First-principles data

r²SCAN+rVV10 predicts that P63mc AlN(11-20) on Fm-3m ZrO2(110), fit 3 has a work of separation of 2.00 J/m², a shortest distance across of 1.76 Å and an interface dipole of 1.77 eV.
r²SCAN+rVV10 gives Cd9O2S7 (P-4m2, tetragonal) a shear modulus of 17 GPa and a Young's modulus of 47 GPa.